RPBE ΔSCF on r2SCAN+rVV10 geometries run on pristine molybdenum (110) substrate, surface Mo atom (bonded to H and 10 Mo, and to Si of the adsorbate; level with the adsorbate-free surface's top heavy atom; one of 3 alike) beside the adsorbed product of the step SiH4 → SiH3* + H*, coverage 0.89 per nm² (remark: its lab check passed, but had no case like this; the product may have lower forms) finished: core-level Mo 3d5/2 binding energy (from the Fermi level, calibrated to one measured line) = 227.65 eV, core-level Mo 3d5/2 binding-energy shift (relative to the substrate's own line) = -0.24 eV